First-principles data

WC gives NiTa5 (Cmmm, no. 65) (remark: doubtful: it includes the strain energy of another functional's geometry) a formation enthalpy of 0.00 eV per atom. MACE-MPA-0 (machine-learned potential) predicts that Hg2Cd3SSe4 (R3m, no. 160) has a formation enthalpy of -0.46 eV per atom. PET-OMAD-S (machine-learned potential) predicts that Al5Ag9Si (R3, no. 146) has a formation enthalpy of 0.03 eV per atom. PET-OMAD-S+D3(BJ) (machine-learned potential) predicts that Ca5Se4Te (I4/m, no. 87) has a formation enthalpy of -2.01 eV per atom. MACE-MPA-0 (machine-learned potential) predicts that IrLu3O6 (R-3, no. 148) has a formation enthalpy of -3.03 eV per atom. DFT (r2SCAN) gives Cu4YLi (F-43m, no. 216) a formation enthalpy of -0.19 eV per atom. mBEEF predicts that Ti4SnSb (P-6m2) has a formation enthalpy of -0.43 eV per atom. DFT-PBEsol predicts that Ni2In-type Mn2Sn (P63/mmc) (spins ferromagnetic) has a formation enthalpy of 0.18 eV per atom. hybrid DFT (HSE06) gives ZnBa2TeO6 (R-3m, no. 166) a formation enthalpy of -2.09 eV per atom. SOGGA11 gives Nb2WS2Se4 (P3m1) (remark: doubtful: it includes the strain energy of another functional's geometry) a formation enthalpy of -0.79 eV per atom. AM05 gives GaAlCu2O4 (P-6m2, no. 187) a formation enthalpy of -1.75 eV per atom. DFT (LDA) gives C8H7SbO2 (P21) (remark: doubtful: it includes the strain energy of another functional's geometry) a formation enthalpy of -0.07 eV per atom. PET-MAD-S 1.6 (machine-learned potential) gives CuSn2 (Fm-3m) a formation enthalpy of 0.09 eV per atom. r2SCAN+D3(BJ) predicts that C8H6N2O2Te4 (P-1, no. 2) has a formation enthalpy of 0.00 eV per atom. DFT (r2SCAN) gives Ir4AgCu (Amm2) a formation enthalpy of 0.34 eV per atom. RPA@r2SCAN predicts that Cu2Nb (P6/mmm, no. 191) has a formation enthalpy of -0.01 eV per atom. BEEF-vdW gives Cu2Pd5Cr (I4/mmm, no. 139) (remark: not the ground state) a formation enthalpy of -0.09 eV per atom. DFT-PBEsol gives AlLa4SiNO8 (P2_1/c, no. 14) a formation enthalpy of -3.17 eV per atom. DFT (r2SCAN) predicts that Y2Ca6O (Fm-3m, no. 225) has a formation enthalpy of -0.48 eV per atom. DFT-PBEsol gives ZnIr2Hf2 (P4/mbm, no. 127) a formation enthalpy of -0.62 eV per atom. rev-vdW-DF2 gives Mo2TaTe6 (C2/m, no. 12) (remark: doubtful: it includes the strain energy of another functional's geometry) a formation enthalpy of -0.20 eV per atom. DFT (r2SCAN) gives Cu3I2ClBr6 (C2/m) a formation enthalpy of -0.30 eV per atom. HSE06+D3(BJ) gives Si2H7N3O2 (P-1, no. 2) a formation enthalpy of -0.20 eV per atom. DFT (r2SCAN) predicts that AgLaSrSe3 (C2/m, no. 12) has a formation enthalpy of -1.79 eV per atom.